We ran DFT-HSE06 on oxygen-vacancy-assisted migration of oxygen-site sulfur in m-HfO2 (path: the lowest for long-range travel within one plane, charge 0) (remark: a rival form or path lies close; not checked against measurements) and found that its migration volume (positive if pressure raises the barrier) is 5.7 Å³, its slope of the migration barrier with tensile biaxial strain in the (001) plane is -106 meV/% and its slope of the migration barrier with tensile strain under uniaxial stress along [100] is -71 meV/%.
When N migration by the interstitial mechanism in beta-Ga2O3 (C2/m) (path: the lowest for long-range travel along one line, charge +3) is calculated with DFT-r2SCAN (remark: a rival form or path lies close; not checked against measurements), the migration volume (positive if pressure raises the barrier) is -0.1 Å³, the slope of the migration barrier with tensile biaxial strain in the (001) plane is -48 meV/% and the slope of the migration barrier with tensile strain under uniaxial stress along [100] is 19 meV/%.
When Ge migration by the vacancy mechanism in C54 TiSi2 (Fddd) (path: the lowest for long-range travel along one line, on Ti's site, paired with a vacancy of Ti) is calculated with DFT-r2SCAN (remark: a rival form or path lies close; not checked against measurements), the migration volume (positive if pressure raises the barrier) is 13.8 Å³, the slope of the migration barrier with tensile biaxial strain in the (001) plane is -178 meV/% and the slope of the migration barrier with tensile strain under uniaxial stress along [100] is -46 meV/%.
We ran DD-r2SCAN on diffusion of interstitial fluorine in diamond (C) (path: the lowest for long-range travel, charge -1) (remark: depends on the cell's size; a rival form or path lies close; the same calculation in r2SCAN missed its lab check) and found that its migration volume (positive if pressure raises the barrier) is -0.7 Å³, its slope of the migration barrier with tensile biaxial strain in the (001) plane (minimum over orientations) is -36 meV/%, its slope of the migration barrier with tensile biaxial strain in the (001) plane (maximum over orientations) is 189 meV/%, its slope of the migration barrier with tensile strain under uniaxial stress along [110] (minimum over orientations) is -102 meV/% and its slope of the migration barrier with tensile strain under uniaxial stress along [110] (maximum over orientations) is 290 meV/%.
When aluminum-vacancy-assisted migration of aluminum-site hafnium in wurtzite AlN (P63mc, No. 186) (path: the lowest for long-range travel, charge -2) is calculated with DFT-HSE06 (remark: a rival form or path lies close; not checked against measurements), the migration volume (positive if pressure raises the barrier) is 3.3 Å³, the slope of the migration barrier with tensile biaxial strain in the (001) plane is 81 meV/%, the slope of the migration barrier with tensile strain under uniaxial stress along [100] (minimum over orientations) is 5 meV/% and the slope of the migration barrier with tensile strain under uniaxial stress along [100] (maximum over orientations) is 47 meV/%.
We ran DFT-r2SCAN on lanthanum-vacancy-assisted migration of lanthanum-site boron in hexagonal La2O3 (P-3m1, No. 164) (path: the lowest for long-range travel within one plane, charge -3) (remark: a rival form or path lies close; not checked against measurements) and found that its migration volume (positive if pressure raises the barrier) is -2.4 Å³, its slope of the migration barrier with tensile biaxial strain in the (001) plane is 228 meV/%, its slope of the migration barrier with tensile strain under uniaxial stress along [100] (minimum over orientations) is 32 meV/% and its slope of the migration barrier with tensile strain under uniaxial stress along [100] (maximum over orientations) is 60 meV/%.
We ran DD-r2SCAN on Co migration by the interstitial mechanism in diamond cubic Si (Fd-3m) (path: the lowest for long-range travel, charge 0) (remark: a rival form or path lies close; the same calculation in r2SCAN missed its lab check) and found that its migration volume (positive if pressure raises the barrier) is 4.6 Å³, its slope of the migration barrier with tensile biaxial strain in the (001) plane (minimum over orientations) is -51 meV/%, its slope of the migration barrier with tensile biaxial strain in the (001) plane (maximum over orientations) is -29 meV/%, its slope of the migration barrier with tensile strain under uniaxial stress along [110] (minimum over orientations) is -31 meV/% and its slope of the migration barrier with tensile strain under uniaxial stress along [110] (maximum over orientations) is -8 meV/%.
We ran DFT-PBEsol on diffusion of interstitial boron in bcc Ta (path: the lowest for long-range travel) (remark: this method missed its lab check) and found that its migration volume (positive if pressure raises the barrier) is 0.1 Å³, its slope of the migration barrier with tensile biaxial strain in the (110) plane (minimum over orientations) is -43 meV/%, its slope of the migration barrier with tensile biaxial strain in the (110) plane (maximum over orientations) is 82 meV/%, its slope of the migration barrier with tensile strain under uniaxial stress along [100] (minimum over orientations) is -56 meV/% and its slope of the migration barrier with tensile strain under uniaxial stress along [100] (maximum over orientations) is 112 meV/%.
We ran DFT-PBEsol on ruthenium-vacancy-assisted migration of ruthenium-site manganese in hcp Ru (P63/mmc, No. 194) (path: the lowest for long-range travel) (remark: a rival form or path lies close; this method missed its lab check) and found that its migration volume (positive if pressure raises the barrier) is 1.3 Å³, its slope of the migration barrier with tensile biaxial strain in the (001) plane is -67 meV/%, its slope of the migration barrier with tensile strain under uniaxial stress along [100] (minimum over orientations) is -52 meV/% and its slope of the migration barrier with tensile strain under uniaxial stress along [100] (maximum over orientations) is 16 meV/%.
We ran DFT-r2SCAN on molybdenum-vacancy-assisted migration of molybdenum-site magnesium in bcc Mo (path: the lowest for long-range travel) (remark: a rival form or path lies close; the same calculation in PBEsol missed its lab check) and found that its migration volume (positive if pressure raises the barrier) is 0.1 Å³, its slope of the migration barrier with tensile biaxial strain in the (110) plane (minimum over orientations) is -52 meV/%, its slope of the migration barrier with tensile biaxial strain in the (110) plane (maximum over orientations) is 55 meV/%, its slope of the migration barrier with tensile strain under uniaxial stress along [100] (minimum over orientations) is -4 meV/% and its slope of the migration barrier with tensile strain under uniaxial stress along [100] (maximum over orientations) is 5 meV/%.
We ran DFT-r2SCAN on diffusion of interstitial indium in monoclinic ZrO2 (path: the lowest for long-range travel within one plane, charge +1) (remark: a rival form or path lies close; not checked against measurements) and found that its migration volume (positive if pressure raises the barrier) is 4.6 Å³, its slope of the migration barrier with tensile biaxial strain in the (001) plane is 63 meV/% and its slope of the migration barrier with tensile strain under uniaxial stress along [100] is 47 meV/%.
We ran DFT-r2SCAN on Ti migration by the vacancy mechanism in zinc-blende GaAs (F-43m) (path: the lowest for long-range travel, on Ga's site, paired with a vacancy of Ga, charge -2) (remark: a rival form or path lies close; this method missed its lab check) and found that its migration volume (positive if pressure raises the barrier) is 1.8 Å³, its slope of the migration barrier with tensile biaxial strain in the (001) plane (minimum over orientations) is -44 meV/%, its slope of the migration barrier with tensile biaxial strain in the (001) plane (maximum over orientations) is 37 meV/%, its slope of the migration barrier with tensile strain under uniaxial stress along [110] (minimum over orientations) is -39 meV/% and its slope of the migration barrier with tensile strain under uniaxial stress along [110] (maximum over orientations) is 31 meV/%.
When indium-vacancy-assisted migration of indium-site magnesium in cubic In2O3 (path: the lowest for long-range travel, charge -4) is calculated with DFT-PBEsol (remark: the pair may not be bound; a rival form or path lies close; not checked against measurements), the migration volume (positive if pressure raises the barrier) is 2.6 Å³, the slope of the migration barrier with tensile biaxial strain in the (001) plane (minimum over orientations) is -99 meV/%, the slope of the migration barrier with tensile biaxial strain in the (001) plane (maximum over orientations) is 111 meV/%, the slope of the migration barrier with tensile strain under uniaxial stress along [110] (minimum over orientations) is -81 meV/% and the slope of the migration barrier with tensile strain under uniaxial stress along [110] (maximum over orientations) is 74 meV/%.
We ran DFT-PBEsol on C migration by the interstitial mechanism in MnP-type NiSi (Pnma) (path: the lowest for long-range travel along one line) (remark: a rival form or path lies close; not checked against measurements) and found that its migration volume (positive if pressure raises the barrier) is 1.6 Å³, its slope of the migration barrier with tensile biaxial strain in the (001) plane is -78 meV/% and its slope of the migration barrier with tensile strain under uniaxial stress along [100] is -92 meV/%.
When diffusion of interstitial oxygen in CuAu-type In0.5Ga0.5As (an ordered alloy, path: the lowest for long-range travel within one plane, charge 0) is calculated with DFT-HSE06 (remark: a rival form or path lies close; not checked against measurements), the migration volume (positive if pressure raises the barrier) is 0.6 Å³, the slope of the migration barrier with tensile biaxial strain in the (001) plane is -39 meV/% and the slope of the migration barrier with tensile strain under uniaxial stress along [100] of the tetragonal cell is -19 meV/%.
We ran DFT-PBEsol on Ge migration by the interstitial mechanism in HfZrO4 (Pc) (an ordered alloy, path: the lowest for long-range travel along one line, charge +4) (remark: a rival form or path lies close; not checked against measurements) and found that its migration volume (positive if pressure raises the barrier) is -2.4 Å³, its slope of the migration barrier with tensile biaxial strain in the (001) plane is 73 meV/% and its slope of the migration barrier with tensile strain under uniaxial stress along [100] is 21 meV/%.
We ran DFT-HSE06 on diffusion of interstitial potassium in zinc-blende Si0.5Ge0.5 (an ordered alloy, path: the lowest for long-range travel, charge +1) (remark: a rival form or path lies close; not checked against measurements) and found that its migration volume (positive if pressure raises the barrier) is 3.5 Å³, its slope of the migration barrier with tensile biaxial strain in the (001) plane is -24 meV/%, its slope of the migration barrier with tensile strain under uniaxial stress along [110] (minimum over orientations) is -79 meV/% and its slope of the migration barrier with tensile strain under uniaxial stress along [110] (maximum over orientations) is 56 meV/%.
We ran DFT-r2SCAN on carbon-vacancy-assisted migration of carbon-site boron in 4H-SiC (P63mc, No. 186) (path: the lowest for long-range travel within one plane, charge +1) (remark: a rival form or path lies close; not checked against measurements) and found that its migration volume (positive if pressure raises the barrier) is 2.6 Å³, its slope of the migration barrier with tensile biaxial strain in the (001) plane is -80 meV/%, its slope of the migration barrier with tensile strain under uniaxial stress along [100] (minimum over orientations) is -187 meV/% and its slope of the migration barrier with tensile strain under uniaxial stress along [100] (maximum over orientations) is 144 meV/%.
We ran DFT-HSE06 on aluminum-vacancy-assisted migration of aluminum-site germanium in α-Al2O3 (path: the lowest for long-range travel within one plane, charge -2) (remark: a rival form or path lies close; not checked against measurements) and found that its migration volume (positive if pressure raises the barrier) is 1.9 Å³, its slope of the migration barrier with tensile biaxial strain in the (001) plane is 77 meV/%, its slope of the migration barrier with tensile strain under uniaxial stress along [100] (minimum over orientations) is -20 meV/% and its slope of the migration barrier with tensile strain under uniaxial stress along [100] (maximum over orientations) is 71 meV/%.
When silver-vacancy-assisted migration of silver-site cobalt in 3C-Ag (path: the lowest for long-range travel) is calculated with DFT-r2SCAN (remark: a rival form or path lies close; the same calculation in PBEsol missed its lab check), the migration volume (positive if pressure raises the barrier) is 3.3 Å³, the slope of the migration barrier with tensile biaxial strain in the (111) plane (minimum over orientations) is -31 meV/%, the slope of the migration barrier with tensile biaxial strain in the (111) plane (maximum over orientations) is -15 meV/%, the slope of the migration barrier with tensile strain under uniaxial stress along [100] (minimum over orientations) is -47 meV/% and the slope of the migration barrier with tensile strain under uniaxial stress along [100] (maximum over orientations) is 19 meV/%.
When diffusion of interstitial gallium in bixbyite Y2O3 (path: the lowest for long-range travel, charge +1) is calculated with DFT-PBEsol (remark: a rival form or path lies close; not checked against measurements), the migration volume (positive if pressure raises the barrier) is 5.2 Å³, the slope of the migration barrier with tensile biaxial strain in the (001) plane (minimum over orientations) is -92 meV/%, the slope of the migration barrier with tensile biaxial strain in the (001) plane (maximum over orientations) is 14 meV/%, the slope of the migration barrier with tensile strain under uniaxial stress along [110] (minimum over orientations) is -37 meV/% and the slope of the migration barrier with tensile strain under uniaxial stress along [110] (maximum over orientations) is 9 meV/%.
We ran DFT-r2SCAN on Au migration by the vacancy mechanism in fcc Ir (Fm-3m) (path: the lowest for long-range travel, on Ir's site, paired with a vacancy of Ir) (remark: the same calculation in PBEsol missed its lab check) and found that its migration volume (positive if pressure raises the barrier) is 3.6 Å³, its slope of the migration barrier with tensile biaxial strain in the (111) plane (minimum over orientations) is -169 meV/%, its slope of the migration barrier with tensile biaxial strain in the (111) plane (maximum over orientations) is -83 meV/%, its slope of the migration barrier with tensile strain under uniaxial stress along [100] (minimum over orientations) is -190 meV/% and its slope of the migration barrier with tensile strain under uniaxial stress along [100] (maximum over orientations) is 50 meV/%.
When rhodium-vacancy-assisted migration of rhodium-site molybdenum in face-centered cubic Rh (path: the lowest for long-range travel) is calculated with DFT-PBEsol (remark: this method missed its lab check), the migration volume (positive if pressure raises the barrier) is 2.0 Å³, the slope of the migration barrier with tensile biaxial strain in the (111) plane (minimum over orientations) is -56 meV/%, the slope of the migration barrier with tensile biaxial strain in the (111) plane (maximum over orientations) is -54 meV/%, the slope of the migration barrier with tensile strain under uniaxial stress along [100] (minimum over orientations) is -109 meV/% and the slope of the migration barrier with tensile strain under uniaxial stress along [100] (maximum over orientations) is 33 meV/%.
We ran DFT-PBEsol on Pd migration by the vacancy mechanism in Cu (Fm-3m) (path: the lowest for long-range travel, on Cu's site, paired with a vacancy of Cu) (remark: a rival form or path lies close; this method missed its lab check) and found that its migration volume (positive if pressure raises the barrier) is 0.9 Å³, its slope of the migration barrier with tensile biaxial strain in the (111) plane (minimum over orientations) is -36 meV/%, its slope of the migration barrier with tensile biaxial strain in the (111) plane (maximum over orientations) is 12 meV/%, its slope of the migration barrier with tensile strain under uniaxial stress along [100] (minimum over orientations) is -67 meV/% and its slope of the migration barrier with tensile strain under uniaxial stress along [100] (maximum over orientations) is 31 meV/%.
When diffusion of interstitial zinc in wurtzite GaN (path: the lowest for long-range travel within one plane, charge +2) is calculated with DFT-HSE06 (remark: a rival form or path lies close; not checked against measurements), the migration volume (positive if pressure raises the barrier) is 4.3 Å³, the slope of the migration barrier with tensile biaxial strain in the (001) plane is -57 meV/%, the slope of the migration barrier with tensile strain under uniaxial stress along [100] (minimum over orientations) is -58 meV/% and the slope of the migration barrier with tensile strain under uniaxial stress along [100] (maximum over orientations) is 36 meV/%.
We ran DFT-r2SCAN on diffusion of interstitial zinc in diamond-cubic Ge (path: the lowest for long-range travel, charge +2) (remark: this method missed its lab check) and found that its migration volume (positive if pressure raises the barrier) is 3.9 Å³, its slope of the migration barrier with tensile biaxial strain in the (001) plane is -23 meV/%, its slope of the migration barrier with tensile strain under uniaxial stress along [110] (minimum over orientations) is -15 meV/% and its slope of the migration barrier with tensile strain under uniaxial stress along [110] (maximum over orientations) is -8 meV/%.
We ran DFT-PBEsol on nitrogen-vacancy-assisted migration of nitrogen-site oxygen in theta-TaN (path: the lowest for long-range travel within one plane) (remark: a rival form or path lies close; not checked against measurements) and found that its migration volume (positive if pressure raises the barrier) is 2.4 Å³, its slope of the migration barrier with tensile biaxial strain in the (001) plane is -101 meV/%, its slope of the migration barrier with tensile strain under uniaxial stress along [100] (minimum over orientations) is -78 meV/% and its slope of the migration barrier with tensile strain under uniaxial stress along [100] (maximum over orientations) is 48 meV/%.